First-principles data

[Stillinger-Weber (force field)] ordered Mo₀.₂₅W₀.₇₅S₂, 2D sheet (remark: doubtful: the cell and its end members may not have kept one structure): energy of mixing from MoS2 and WS2 as such sheets = 0.053 meV/atom
[PET-OMat-S+D3(BJ) (machine-learned potential)] Mo3WS8, sheet (remark: doubtful: the cell and its end members may not have kept one structure): energy of mixing from MoS2 and WS2 as such sheets = -0.676 meV/atom